Computed values

[r²SCAN] W3SiN5 [P321]: average volume per atom = 10.8 A^3/atom
[r²SCAN+rVV10] hexagonal Zn3O2Se [P61]: average volume per atom = 14.6 A^3/atom
[r²SCAN+rVV10] monoclinic Ag3Ni2LaSb4 [Cm], no spin: average volume per atom = 21.2 A^3/atom
[r²SCAN+rVV10] orthorhombic MoSi2O7 [Pnc2]: average volume per atom = 13.9 A^3/atom